{"compound": "the reaction MoN(CO)2* → MoN(CO)* + CO* on Mo/N-terminated β-Mo2N(001)", "method": "harmonic transition-state theory on rev-vdW-DF2", "remark": "this method missed its lab check on barriers; the barrier may be far too high, as the path may not begin at the reactant's lowest pose; the saddle is mainly another motion than the bond's breaking", "log10 k_f(200 °C) in s⁻¹": 6.1, "log10 k_f(300 °C) in s⁻¹": 7.2, "log10 k_f(400 °C) in s⁻¹": 8.0, "lg(k_rev/s⁻¹) at 300 °C, site-normalised, unit coverages": 8.1}
{"compound": "the reaction CHCHCHC(CH)CHC* + O* → CCHCHC(CH)CHC* + OH* on Ru(0001)", "method": "harmonic transition-state theory on optB88-vdW//rev-vdW-DF2", "remark": "the same calculation in rev-vdW-DF2 missed its lab check on barriers", "log10 of the site-normalized forward rate constant in s⁻¹ at unit coverages, 200 °C": -2.6, "log10 of the site-normalized forward rate constant in s⁻¹ at unit coverages, 300 °C": 0.2, "log10 of the site-normalized forward rate constant in s⁻¹ at unit coverages, 400 °C": 2.2, "lg(k_rev/s⁻¹) at 300 °C, site-normalised, unit coverages": 3.2}
{"compound": "elementary step OBO* + * → BO* + O* on Rh(211)", "method": "harmonic transition-state theory on optB88-vdW//rev-vdW-DF2", "remark": "the same calculation in rev-vdW-DF2 missed its lab check on barriers; the barrier may be too low, as DFT didn't follow the whole path", "log10 k_f(200 °C) in s⁻¹": -3.6, "log10 k_f(300 °C) in s⁻¹": -0.7, "log10 k_f(400 °C) in s⁻¹": 1.3, "lg(k_rev/s⁻¹) at 300 °C, site-normalised, unit coverages": 2.0}
{"compound": "the reaction CF3C(O)2CHC(CF3)O* → hfac* + O* on Ir(111)", "system": "hfac: hexafluoroacetylacetonate", "method": "harmonic transition-state theory on optB88-vdW//rev-vdW-DF2", "remark": "the same calculation in rev-vdW-DF2 missed its lab check on barriers", "log10 k_f(200 °C) in s⁻¹": 5.5, "log10 k_f(300 °C) in s⁻¹": 6.8, "log10 k_f(400 °C) in s⁻¹": 7.7, "lg(k_rev/s⁻¹) at 300 °C, site-normalised, unit coverages": 5.3}
{"compound": "the reaction SiH3N(CH3)2* → SiH2N(CH3)2* + H* on Mo(321)", "method": "harmonic transition-state theory on rev-vdW-DF2", "remark": "this method missed its lab check on barriers; it probably has a faster way to split", "log10 k_f(200 °C) in s⁻¹": 13.0, "log10 k_f(300 °C) in s⁻¹": 13.1, "log10 k_f(400 °C) in s⁻¹": 13.1, "lg(k_rev/s⁻¹) at 300 °C, site-normalised, unit coverages": 5.9, "log10 of the reactive uptake coefficient per gas-surface collision at T = 300 °C": 0.0}
{"compound": "reaction SiCl* → Cl* + Si* on Si-terminated C49-TiSi2(021) (axes a < c < b)", "method": "harmonic transition-state theory on r2SCAN+rVV10//rev-vdW-DF2", "remark": "the same calculation in rev-vdW-DF2 missed its lab check on barriers", "log10 k_f(200 °C) in s⁻¹": 3.9, "log10 k_f(300 °C) in s⁻¹": 5.4, "log10 k_f(400 °C) in s⁻¹": 6.4, "lg(k_rev/s⁻¹) at 300 °C, site-normalised, unit coverages": 3.6}
{"compound": "Cl atom transfer from adsorbed TaCl₂ to the Al-terminated Al₃Ta(110) surface, leaving TaCl*", "method": "harmonic transition-state theory on optB88-vdW//rev-vdW-DF2", "remark": "the same calculation in rev-vdW-DF2 missed its lab check on barriers", "log10 k_f(200 °C) in s⁻¹": 5.5, "log10 k_f(300 °C) in s⁻¹": 6.7, "log10 k_f(400 °C) in s⁻¹": 7.5, "lg(k_rev/s⁻¹) at 300 °C, site-normalised, unit coverages": 10.4}
{"compound": "elementary step Ta(NH₃)I₂* → Ta(NH₂)I₂* + H* on the N-terminated (101̄1) surface of ε-phase TaN", "method": "harmonic transition-state theory on RPBE//rev-vdW-DF2", "remark": "the barrier may be too low, as DFT didn't follow the whole path; the barrier may be far too high, as the path may not begin at the reactant's lowest pose", "log10 k_f(200 °C) in s⁻¹": 0.7, "log10 k_f(300 °C) in s⁻¹": 2.6, "log10 k_f(400 °C) in s⁻¹": 4.0, "lg(k_rev/s⁻¹) at 300 °C, site-normalised, unit coverages": -6.1}
{"compound": "elementary step Al(C₂H₅)Cl₂* → Al(C₂H₅)Cl* + Cl* at the Al/Ni-terminated (110) surface of NiAl", "method": "harmonic transition-state theory on rev-vdW-DF2", "remark": "this method missed its lab check on barriers; the saddle has no imaginary mode on a rigid slab", "log10 k_f(200 °C) in s⁻¹": 8.8, "log10 k_f(300 °C) in s⁻¹": 9.5, "log10 k_f(400 °C) in s⁻¹": 10.0, "lg(k_rev/s⁻¹) at 300 °C, site-normalised, unit coverages": 11.9, "log10 of the reactive uptake coefficient per gas-surface collision at T = 300 °C": 0.0}
{"compound": "cleavage of hydrogen from surface-bound CH₃CH₂CH, with CH₃CH₂C and H both staying adsorbed, on θ-CuAl₂(001) terminated by aluminum", "method": "harmonic transition-state theory on optB88-vdW//rev-vdW-DF2", "remark": "the same calculation in rev-vdW-DF2 missed its lab check on barriers; the surface itself rearranges", "log10 k_f(200 °C) in s⁻¹": 0.7, "log10 k_f(300 °C) in s⁻¹": 3.0, "log10 k_f(400 °C) in s⁻¹": 4.6, "lg(k_rev/s⁻¹) at 300 °C, site-normalised, unit coverages": 4.5}
{"compound": "decomposition of adsorbed SiCl₂N(C(CH₃)(NCH₃))(CH₃) to adsorbed N,N'-dimethylacetamidinate and adsorbed SiCl₂ over the Ni/Si-terminated (111) surface of NiSi", "system": "Me-amd: N,N'-dimethylacetamidinate", "method": "harmonic transition-state theory on rev-vdW-DF2", "remark": "this method missed its lab check on barriers", "log10 k_f(200 °C) in s⁻¹": 7.3, "log10 k_f(300 °C) in s⁻¹": 8.5, "log10 k_f(400 °C) in s⁻¹": 9.3, "lg(k_rev/s⁻¹) at 300 °C, site-normalised, unit coverages": 5.6}
{"compound": "Cl atom transfer from adsorbed SiBr₂Cl to the Si-terminated Mo₃Si(110) surface, leaving SiBr₂*", "method": "harmonic transition-state theory on rev-vdW-DF2", "remark": "this method missed its lab check on barriers", "log10 k_f(200 °C) in s⁻¹": 8.2, "log10 k_f(300 °C) in s⁻¹": 9.0, "log10 k_f(400 °C) in s⁻¹": 9.6, "lg(k_rev/s⁻¹) at 300 °C, site-normalised, unit coverages": 10.7}
{"compound": "the reaction Al(CH3)3Cl* → Al(CH3)3* + Cl* on Al/Co-terminated CoAl(110)", "method": "harmonic transition-state theory on RPBE//rev-vdW-DF2", "remark": "the barrier may be too low, as DFT didn't follow the whole path", "log10 k_f(200 °C) in s⁻¹": 11.6, "log10 k_f(300 °C) in s⁻¹": 11.8, "log10 k_f(400 °C) in s⁻¹": 12.0, "lg(k_rev/s⁻¹) at 300 °C, site-normalised, unit coverages": 10.9}
{"compound": "surface reaction CH₃N* → CH₃* + N* on the Si-terminated IrSi(011) surface (axes b < a < c)", "method": "harmonic transition-state theory on optB88-vdW//rev-vdW-DF2", "remark": "the same calculation in rev-vdW-DF2 missed its lab check on barriers", "log10 k_f(200 °C) in s⁻¹": -8.0, "log10 k_f(300 °C) in s⁻¹": -4.3, "log10 k_f(400 °C) in s⁻¹": -1.7, "lg(k_rev/s⁻¹) at 300 °C, site-normalised, unit coverages": -5.2}